DFT results

r²SCAN+U fit to orders run on CoMnCrO4 (C2/c), transition: Curie finished: Weiss constant from a fit to ordered spin states = -253 K
r²SCAN+U fit to orders run on MnCrO4 (Cmmm) finished: Weiss constant from a fit to ordered spin states = 148 K
r²SCAN fit to orders run on ReZrSr2O6 (P2_1/c), transition: Néel finished: Weiss constant from a fit to ordered spin states = -552 K
r²SCAN fit to orders run on TaFeMnO6 (P-42_1m), transition: Néel finished: Weiss constant from a fit to ordered spin states = -525 K, magnon bandwidth from energy mapping = 71 meV, spin-wave velocity (total-energy mapping) = 13.7 km s⁻¹
r²SCAN fit to orders run on Mn2MgAs2 (P-4m2), transition: Néel finished: Weiss constant from a fit to ordered spin states = -2297 K
r²SCAN+U fit to orders run on FeLiF4 (P-42_1m), transition: Néel finished: Weiss constant from a fit to ordered spin states = -217 K, magnon bandwidth from energy mapping = 22 meV, spin-wave velocity (total-energy mapping) = 7.3 km s⁻¹
r²SCAN+U fit to orders run on CrNaRb2F5 (P4/mmm), transition: Néel finished: Weiss constant from a fit to ordered spin states = -131 K
r²SCAN+rVV10 fit to orders run on Cr2CCl2 (P-3m1), transition: Néel finished: Weiss constant from a fit to ordered spin states = -616 K, magnon bandwidth from energy mapping = 606 meV, spin-wave velocity (total-energy mapping) = 115.2 km s⁻¹
r²SCAN+U+rVV10 fit to orders run on CrVCl4 (C2/c), transition: Néel finished: Weiss constant from a fit to ordered spin states = -187 K, magnon bandwidth from energy mapping = 89 meV, spin-wave velocity (total-energy mapping) = 6.5 km s⁻¹
r²SCAN fit to orders run on Mn2KH5 (I222), transition: Néel finished: Weiss constant from a fit to ordered spin states = -582 K
r²SCAN+rVV10 fit to orders run on LiV2O2F (I4/mmm), transition: Néel finished: Weiss constant from a fit to ordered spin states = -2879 K
r²SCAN fit to orders run on VFeNiO5 (C2/c), transition: Néel finished: Weiss constant from a fit to ordered spin states = -584 K, magnon bandwidth from energy mapping = 87 meV, spin-wave velocity (total-energy mapping) = 35.3 km s⁻¹